{"compound": "hydroxylated monoclinic HfO2(001), with 7.6 bridging OH per nm²", "system": "reaction O-AlMe2* + H2O → O-AlMe(OH)* + CH4 (co-reactant's ligand exchange; following O-H* + AlMe3 → O-AlMe2* + CH4; the grafted Al is bonded to two O and one OH of the surface), 1.06 nm² cell", "method": "r2SCAN+rVV10", "computed E_gap (thin slab, incl. surface states, before reaction) [eV]": 3.80, "computed energy gap of the reacted thin slab including surface states once any gaseous product has left [eV]": 4.15}
{"compound": "clean c-TaN(100) with a distorted structure", "system": "N atom (bonded to H and 2 C, and to Ta of the surface) of intact adsorbed HNMe2, coverage 0.65 per nm²", "method": "PBEsol ΔSCF on r2SCAN+rVV10 geometries", "remark": "not checked against measurements; the thin slab distorts; the surface is metastable, as it has a lower form; the slab is probably too thin, so it may be 0.4 eV off", "core-level N 1s binding-energy shift (relative to N bonded to H and 2 C in gaseous HNMe2, after adding the adsorbate-free surface's work function) [eV]": -0.36}
{"compound": "amorphous ZrO₂ film on amorphous SiO₂", "system": "Zr atom (bonded to 5 O at 1.93 to 2.17 Å; 2.0 Å from the defect's centre; 1.4 Å into the amorphous ZrO2 from the interface) at an O vacancy (charge +2; 0.3 Å into the amorphous ZrO2 from the interface) in a stack", "method": "HSE06 ΔSCF", "remark": "atoms' shifts narrowly missed their lab check; one small model of the interface; includes a wider rearrangement of the stack; atoms move off their sites", "Zr 3d core-level shift (CLS) referenced to the same atom in the defect-free cell [eV]": 1.04}
{"compound": "amorphous InGaZnO₄ surface model (OH coverage = 6.9 nm⁻²)", "system": "band of the Al-O stretch of OH bonded to Al and In (2 modes per cell) at the reacting site before the step O-H* + O-AlMe2* → (O)2AlMe* + CH4 (earlier: AlMe3 monomer binds at O-H and loses Me as CH4), 1.2 nm² cell", "method": "rev-vdW-DF2", "remark": "such values missed their lab check in r2SCAN+rVV10; one small patch, and a learned potential made the glass", "harmonic vibrational frequency (intensity-weighted average) [1/cm]": 499}
{"compound": "Pca2_1 HfO₂ (111) slab in vacuum (6 cation layers)", "system": "polar axis c, with 1 × (OH⁻ added on the positive face and H⁺ added on the negative face), doped with 1 Al for Hf and 1 interstitial H per 45 Å² cell, dopants in the outermost cation layer at the polarization's positive face", "method": "one-shot HSE06 on r2SCAN+rVV10 orbitals and geometries", "remark": "not checked against measurements", "solution energy E_sol of Al from corundum and H₂O, with release of monoclinic HfO₂ [eV per Al]": -0.394}
{"compound": "Ge(111) with a monolayer of F (one on each outermost Ge atom)", "system": "etch step (*Ge)GeF3 + H2O(g) → *GeH + GeF3(OH)(g) (H2O breaking the last Ge-Ge back bond; once the site has reacted with 2 F2), 1.25 nm² cell", "method": "HSE06-D3(BJ)//r2SCAN+rVV10", "remark": "an adsorbed atom starts beneath the surface; its k-points omit Γ, so the gap may be too wide; may include the relief of strain in an etched pit; other bonds change too", "computed thin-slab E_gap incl. surface states after reaction and desorption of any volatile product [eV]": 1.85, "top of the slab's occupied states relative to vacuum at the end of the step, with any evolved gas removed [eV]": -7.70, "bottom of the slab's unoccupied states relative to vacuum at the end of the step, with any evolved gas removed [eV]": -5.85}
{"compound": "amorphous In-Zn oxide (In:Zn = 1:2)", "system": "O atom (bonded to 2 In and 2 Zn; 3.29 Å from the defect) at an O vacancy holding one H (charge +1; as H on metal; the missing O was bonded to 2 In and 2 Zn; nearest metals Zn at 1.9 Å, In at 2.1 Å, In at 2.2 Å, Zn at 2.7 Å and Zn at 3.4 Å)", "method": "LAK on r2SCAN geometries", "remark": "such values missed their lab check; a learned potential made the glass; includes a lasting rearrangement of the glass", "NQCC C_Q for ¹⁷O [MHz]": 2.20}
{"compound": "2H-aluminum nitride", "system": "gallium incorporated on the aluminum sublattice paired with oxygen incorporated on the nitrogen sublattice, charge 0, spin 1/2, about Cs symmetry, nucleus: Ga with 3 N at 1.96 to 1.97 Å, part of the defect and with the most spin", "method": "PBEsol on HSE06 geometries", "remark": "this charge is never the stable one", "⁶⁹Ga quadrupolar coupling constant CQ [MHz]": 21.9, "∫(ρ↑ − ρ↓) dV over the atom's Voronoi cell [electrons]": 0.340}
{"compound": "BH2 adsorbed on Ir(211) precovered with 1.6 hfac per nm²", "system": "1.82 nm² cell, hfac: hexafluoroacetylacetonate", "method": "rev-vdW-DF2", "remark": "an adsorbed state may be short-lived", "minimum adsorbate–surface B–Ir distance [angstrom]": 2.04, "minimum adsorbate–surface H–Ir distance [angstrom]": 1.80, "r_max(B–H), adsorbate-internal bonds [angstrom]": 1.36}
{"compound": "non-crystalline In-Ga oxide of metal composition In:Ga = 1:5", "system": "O atom (bonded to 2 Ga at 1.82 to 1.85 Å), defect-free, quenched sample 5", "method": "HSE06 on r2SCAN geometries", "remark": "such values missed their lab check; a learned potential made the glass", "NQCC C_Q for ¹⁷O [MHz]": 5.77}
{"compound": "mixed OH- and H-terminated Si(100)-(2×1), one of each on every dimer, OH all on one side of the dimer row", "system": "reaction O-H* + Sn(NMe2)4 → O-Sn(NMe2)3* + HNMe2 (first ligand exchange), 1.18 nm² cell", "method": "rev-vdW-DF2//r2SCAN+rVV10", "remark": "r2SCAN+rVV10 missed its lab check on barriers; a lower path may exist", "barrier height referenced to the adsorbed state [eV]": 0.10, "TS energy vs. separated reactants [eV]": -1.10, "reverse activation energy from the adsorbed products [eV]": 0.61, "overall activation energy, largest rise from any state to a later one, with desorption included [eV]": 0.47}
{"compound": "amorphous oxide with a metal composition of In:Ga:Zn = 4:1:1", "system": "In atom (with a share of the trapped electrons; neighbours O at 2.04, 2.10, 2.29 and 2.36 Å; nearest metal In at 2.66 Å; 2.27 Å from the defect) at an O vacancy (charge 0; the missing O was bonded to 3 In; nearest metals In at 1.5 Å, In at 2.3 Å, In at 2.8 Å, In at 3.8 Å and In at 3.9 Å)", "method": "r2SCAN", "remark": "such values missed their lab check, which had only other elements; a learned potential made the glass; includes a lasting rearrangement of the glass", "¹¹⁵In quadrupolar coupling constant C_Q [MHz]": 261, "quadrupole asymmetry parameter η": 0.50}